BN (Fmm2), +4.5% biaxial strain in the (010) plane by mBJ -> calculated band gap 4.76 eV [experimental value: unstrained BN (phase not stated): band gap 6.4 eV (300 K, indirect)]
MoO₅Zr (Pm) by GW (G0W0@PBE) -> calculated band gap 1.90 eV
S₃SeW₂ (P3̄m1) by HSE06@PBE -> calculated band gap 1.12 eV
CdHgS2 (R3m), +1.2% biaxial strain in the (0001) plane by HSE06@PBE -> calculated band gap 0.98 eV
AlGaN₂ (P3m1) by LDA -> calculated band gap 2.62 eV
AgLu₂Tl (Fm3̄m), at 1.5 GPa by r2SCAN -> calculated band gap 0.00 eV
Ag₃V (Pm3̄m) by PW91 -> calculated band gap 0.00 eV
CrFeBr4 (Cm) by vdW-DF2 -> calculated band gap 0.00 eV